| Compound | Space group | System | Theory | Remark | Result |
|---|---|---|---|---|---|
| Nb3Cu | Pm-3n | - | r2SCAN | the magnetic order is undecided | largest atomic moment 0.10 μB; magnetisation 0.09 T; size of the spin polarisation at Fermi level 3 %; lead of parallel spins over the best other order 1 meV per magnetic atom |
| rhombohedral Bi1 O3 Tl3 | R3, no. 146 | - | r2SCAN | - | volume 24 Å³ per atom |
| tetragonal Ge1 S4 Si1 | I-4, no. 82 | wavelength: 248, thickness: 2000, diameter: 50, bias: 3, gap: HSE06, bands: semilocal | a photodiode's simulation (drift-diffusion, with HSE06's gap and AMSET on r2SCAN's bands) | - | photodiode bandwidth 1.43 GHz; quantum efficiency at 248 nm 100 %; bandwidth-efficiency product 1.43 GHz; saturation current density 66.4 A/cm² |
| cubic Co1 In1 Li1 Nb1 | F-43m, no. 216 | - | r2SCAN | - | energy of formation -0.1 eV per atom |
| trigonal Mo2 Ta1 | P-3m1, no. 164 | (21-30) slab | r2SCAN | - | work function 4.3 eV |
| triclinic O16 Ta3 Ti2 V3 | P-1, no. 2 | - | HSE06, on the structure from r2SCAN, of the electrons alone, at long wavelengths | - | refractive index 2.329; birefringence 0.131 |
| rhombohedral Li2 Nb1 O6 Ta1 | R3, no. 146 | - | r2SCAN with independent particles and HSE06's gap, where absorption reaches 1 per μm | by direct transitions alone, 0.07 eV above the indirect gap | photon energy at which absorption reaches 1 per μm 5.23 eV |
| LaAgO3 | R-3c | - | r2SCAN | - | density 7.26 g/cm³; energy above competing phases 122 meV/atom; cohesive energy 4.93 eV/atom; states at Fermi level 0.15 per eV per atom |
| monoclinic AlRe₃O₁₂ (aluminum perrhenate) | C2/c, no. 15 | (101) slab | r2SCAN | perhaps lowered by a distortion | surface energy 0.3 J/m² |
| hexagonal KAu (potassium auride) | P6₃/mmc, no. 194 | - | r2SCAN+rVV10 | - | density 6.01 g/cm³; energy above competing phases 12 meV/atom; cohesive energy 2.63 eV/atom; states at Fermi level 0.39 per eV per atom |
| orthorhombic Bi2 Ni1 O6 | Pbcn, no. 60 | - | r2SCAN | - | energy of formation -1.0 eV per atom |
| LiGa7N7H | P3m1 | (0001) surface | r2SCAN | may be polar | surface energy 0.6 J/m² |
| NaAgIn2Se4 | R-3m | temperature: 300 | r2SCAN | - | lattice thermal conductivity in its best direction at 300 K by the Boltzmann equation in r2SCAN 1.09 W/(m K); mean lattice thermal conductivity with one isotope of each element at 300 K by the Boltzmann equation in r2SCAN 0.90 W/(m K); share of the heat-carrying phonons' scattering that is by four-phonon collisions at 300 K by the Boltzmann equation in r2SCAN 18.0 %; free path beyond which half of the heat is carried at 300 K by the Boltzmann equation in r2SCAN 2.0 nm; lattice thermal conductivity along a at 300 K by the Boltzmann equation in r2SCAN 1.09 W/(m K); lattice thermal conductivity along b at 300 K by the Boltzmann equation in r2SCAN 1.09 W/(m K) |
| double perovskite Sr₂CaWO₆ | P2₁/c, no. 14 | (11-1) slab | r2SCAN | - | surface energy 1.1 J/m² |
| pyrochlore gadolinium hafnate | - | - | HSE06, on the structure from r2SCAN, of the electrons alone, at long wavelengths | - | birefringence 0.000; refractive index 2.014 |
| zinc-blende GeSi | F-43m | temperature: 300 | r2SCAN | - | lattice thermal conductivity along c at 300 K by the Boltzmann equation in r2SCAN 136.61 W/(m K); rise in the lattice thermal conductivity in r2SCAN at 300 K with one isotope of each element 50.8 % |
| monoclinic Lu1 Na1 O8 Si2 Sr2 | P2₁/c, no. 14 | - | r2SCAN | - | bulk modulus 94 GPa |
| tetragonal Ag2 Ba1 La1 O4 | P4/mmm, no. 123 | - | r2SCAN | - | net moment 0.0 μB per atom |
| rhombohedral Bi4 Hf3 Lu1 Ni1 Rh3 | R3m, no. 160 | (11-20) slab, spin polarisation off | r2SCAN+rVV10 | - | surface energy 1.9 J/m² |
| monoclinic Fe1 Gd1 O6 Pb1 Ti1 | P2₁, no. 4 | - | r2SCAN | - | density 7.84 g/cm³; energy above competing phases 30 meV/atom; cohesive energy 5.94 eV/atom |
| stannite Ag2CdGeSe4 | I-42m | - | HSEsol | - | energy of formation -0.4 eV per atom |
| monoclinic Al1 Ba1 O6 Ti1 Y1 | Cm, no. 8 | (001) slab | r2SCAN | may be polar | surface energy 1.1 J/m² |
| NaCuS | R3m | - | HSE06+D3 | - | net moment 0.0 μB per atom |
| orthorhombic O12 Sc2 Sn3 Te1 | Cmmm, no. 65 | species: Si | r2SCAN | - | energy given off on taking up solid Si 6.03 eV per Si atom; mass that the first step takes up as Si 3.3 % |